DFT results

## LaGeTe3 (space group P21/c)
r²SCAN+rVV10 shifted to the HSE06 gap results
refractive index at 589 nm at 22° to the c axis: 4.02
b-axis refractive index at 589 nm: 4.06
principal refractive index at 589 nm (57° from a): 4.46

## H2O3PRbSe (space group Cm)
r²SCAN shifted to the HSE06 gap results
principal refractive index at 589 nm (33° from a): 1.68
b-axis refractive index at 589 nm: 1.69
refractive index at 589 nm at 16° to the c axis: 1.85

## HSbSr2 (space group P4/nmm)
r²SCAN+rVV10 shifted to the HSE06 gap results
ordinary refractive index at 589 nm: 3.27
refractive index at 589 nm for light polarized along c: 3.25

## lithium niobium oxide Li11Nb12O36 (space group P1)
r²SCAN shifted to the HSE06 gap results
real part of the refractive index at 589 nm with the electric field 41° off the b axis: 2.16
principal refractive index at 589 nm (5° from a): 2.23
refractive index at 589 nm at 34° to the c axis: 2.27

## F6GeLi2Zn (space group R3)
r²SCAN shifted to the HSE06 gap results
ordinary refractive index at 589 nm: 1.66
refractive index at 589 nm for light polarized along c: 1.65

## indium tungsten oxide In3WO7 (space group P1)
r²SCAN+U shifted to the HSE06 gap results
refractive index at 589 nm at 22° to the c axis: 2.36
real part of the refractive index at 589 nm with the electric field 25° off the b axis: 2.38
principal refractive index at 589 nm (6° from a): 2.51

## rubidium sodium rhenium hydride RbNaReH9 (space group Pnma)
r²SCAN shifted to the HSE06 gap results
RI at 589 nm (along a): 1.78
b-axis refractive index at 589 nm: 1.77
refractive index at 589 nm for light polarized along c: 1.78

## calcium scandium indium oxide Ca2ScInO5 (space group Cmc21)
r²SCAN shifted to the HSE06 gap results
RI at 589 nm (along a): 1.96
b-axis refractive index at 589 nm: 1.94
refractive index at 589 nm for light polarized along c: 1.93

## NH4CaCl3 (space group Pmc21)
r²SCAN shifted to the HSE06 gap results
RI at 589 nm (along a): 1.65
b-axis refractive index at 589 nm: 1.65
refractive index at 589 nm for light polarized along c: 1.64

## strontium palladium fluoride SrPdF5 (space group C2/c)
r²SCAN shifted to the HSE06 gap results
b-axis refractive index at 589 nm: 1.60
index of refraction for 589 nm light polarized perpendicular to the bc-plane: 1.62
refractive index at 589 nm for light polarized along c: 2.43

## FeH10C8O12 (space group P-1)
r²SCAN+U+rVV10 shifted to the HSE06 gap results
real part of the refractive index at 589 nm with the electric field 41° off the b axis: 1.50
refractive index at 589 nm at 41° to the c axis: 2.05
refractive index at 589 nm at 50° to the c axis: 2.16

## barium strontium niobium oxide Ba3SrNb2O9 (space group P63/m)
r²SCAN shifted to the HSE06 gap results
ordinary refractive index at 589 nm: 2.03
refractive index at 589 nm for light polarized along c: 1.95

## BCsNa2O3 (space group Pmmn)
r²SCAN shifted to the HSE06 gap results
RI at 589 nm (along a): 1.67
b-axis refractive index at 589 nm: 1.65
refractive index at 589 nm for light polarized along c: 1.67

## AlNOZn (space group Pmc21)
r²SCAN shifted to the HSE06 gap results
RI at 589 nm (along a): 1.97
b-axis refractive index at 589 nm: 2.02
refractive index at 589 nm for light polarized along c: 2.04

## ordered Cs1.5K0.5TlBr3 (space group C2/m)
r²SCAN+rVV10 shifted to the HSE06 gap results
n(589 nm, E ⊥ ab): 1.83
b-axis refractive index at 589 nm: 1.84
RI at 589 nm (along a): 1.84

## Cs2LiPO4 (space group Cmc21)
r²SCAN shifted to the HSE06 gap results
RI at 589 nm (along a): 1.66
b-axis refractive index at 589 nm: 1.65
refractive index at 589 nm for light polarized along c: 1.65